Formula; Space group; Method; Remark; Enthalpy of formation [eV per atom]
Cu2SrGeSi; I4mm; HSE06; doubtful: it includes the strain energy of another functional's geometry; -0.35